{"formula": "Cs₂GeCl₅Br", "sg": "I4mm", "xc": "vdW-DF2", "remark": "doubtful", "harmonic mean of the directional hole effective masses [m_e]": 1.422}
{"formula": "InGa₂TeSe₂", "sg": "P3m1", "xc": "r²SCAN+D3(BJ)", "harmonic mean of the directional hole effective masses [m_e]": 0.223}